DFT results

With DFT-PBEsol, we obtain for Co$_4$B$_3$ in C2/c ([010] axis strained uniaxially by +1.5%) an electronic density of states near the Fermi level (within about 0.4 eV) of 0.925 states/eV per atom, a DOS spin polarization near E$_F$ of -17.93 %, a highest spin magnetic moment among all atomic sites of 0.233 μ_B, an elastic strain energy of 1.487 meV/atom and a σ (uniaxial, tension positive) of 4.082 GPa.
Calculations on NiCu$_2$ in I4/mmm with DFT-PBEsol yield an average electron speed at the Fermi level of 4.581 10⁵ m/s.
Calculations on ScAlO$_3$ (scandium aluminate) in Cm with DFT-r2SCAN (remark: doubtful: it includes the strain energy of another functional's geometry) yield a ΔH$_f$ of -3.45 eV per atom.
With DFT-PBEsol, we obtain for MnFeO$_3$ in R3c (external pressure of 6 GPa) a computed bandgap energy of 0.00 eV.
With PW91, we obtain for Sr2ZrSnO6 in P4/m an electron band mass of 0.42 mₑ.
Calculations on MgZn$_2$Se$_3$ in Imm2 with MACE-MPA-0 (machine-learned potential) yield a ΔH$_f$ of -0.89 eV per atom.
With r2SCAN+rVV10, we obtain for GeZrO$_3$ in I4/m a volume of 15.4 Å^3/atom.
Calculations on SrSbBr in Fmmm (on the lattice of BaSbBr) with DFT-PBE yield an electronic density of states near the Fermi level (within about 0.2 eV) of 0.701 states/eV per atom.
Calculations on Nd$_2$VCrO$_6$ in P4/mmm with SevenNet-l3i5 (machine-learned potential) (remark: without LO-TO splitting) yield a highest Γ-point phonon frequency of 651 cm-1.
With DFT-r2SCAN, we obtain for Nd$_2$MnO$_4$ in Fmmm (at the lattice parameters of Nd$_2$CoO$_4$) (remark: doubtful: the result may have an error that comes from the set-up or the analysis) a highest spin magnetic moment among all atomic sites of 3.116 μ_B.
With MACE-MPA-0+D3(BJ) (machine-learned potential), we obtain for InGaPSb in P3m1 ((0001) plane strained biaxially by -2.4%) (remark: without LO-TO splitting) a highest Γ-point phonon frequency of 344 cm-1.
Calculations on CoAuNi$_2$Si$_4$ in Pm ((001) plane strained biaxially by -3%) with GFN1-xTB (tight binding) (remark: doubtful: it relaxed to a cell whose proportions differ from the given one's by over 8%) yield a volume of 14.0 Å^3/atom.
With B3LYP, we obtain for YScInN3 in P3m1 a computed bandgap energy of 2.70 eV.
Calculations on HfSiO$_4$ (hafnium orthosilicate) in Cmmm with DFT-PBEsol yield a computed bandgap energy of 1.85 eV. In the lab, HfSiO4 (amorphous) shows a band gap of 6.0 eV.
With DFT-HSE06, we obtain for W3MoSe5Te3 in Pm a computed bandgap energy of 1.13 eV.
Calculations on LiInO2 in I41/amd with DFT-PBE yield a unit-cell parameter a of 4.364 Å, a c-axis lattice parameter of 9.498 Å, a mass density of 5.646 g cm⁻³ and a mean nearest-neighbour (NN) spacing of 2.189 Å. Experiment gives it a = 4.316, c = 9.347 Å (tetragonal, α-LiFeO2 type, X-ray diffraction).